Simulation summary

| compound | system | functional | remark | piezoelectric stress coefficient e33 [C/m2] | piezoelectric stress coefficient e31 [C/m2] | piezoelectric stress coefficient e32 [C/m2] | piezoelectric stress coefficient e15 [C/m2] | piezoelectric stress coefficient e24 [C/m2] |
|---|---|---|---|---|---|---|---|---|
| polar orthorhombic (space group No. 29) Hf0.5Zr0.5O2 co-substituted with La (6.25% of cation sites) and Y (6.25% of cation sites) plus compensating O-site vacancies (3.12% of O sites) | stress-free, one quasi-random Hf14Zr14La2Y2O62 cell, single domain, axis 1 the long one and 3 along the polarization as counted from fluorite | PBEsol | not checked against measurements | -0.88 | -0.48 | -0.93 | 0.13 | 0.74 |
| polar orthorhombic (Pca21) Hf0.5Zr0.5O2 with Mg on 6.25% of the cation sites and W on 6.25% of the cation sites | stress-free, one quasi-random Hf14Zr14Mg2W2O64 cell, single domain, axis 1 the long one and 3 along the polarization as counted from fluorite | r2SCAN+rVV10 | not checked against measurements | -1.61 | -2.14 | -1.65 | -0.34 | 0.67 |
| polar orthorhombic (Pca21) ZrO2 with Ge on 3.12% of the cation sites and Ce on 3.12% of the cation sites | stress-free, one quasi-random Zr30GeCeO64 cell, single domain, axis 1 the long one and 3 along the polarization as counted from fluorite | PBEsol | not checked against measurements | -1.67 | -1.68 | -1.85 | -0.25 | 0.85 |
| HfO2:Nd (Pca2₁, 6.25% cation-site substitution, 1.56% of O sites vacant for charge balance) | (001) film at 0% biaxial strain, one quasi-random Hf30Nd2O63 cell, single domain, axis 1 the long one and 3 along the polarization as counted from fluorite | LDA | not checked against measurements | -1.56 | -1.18 | -1.40 | -0.15 | 0.67 |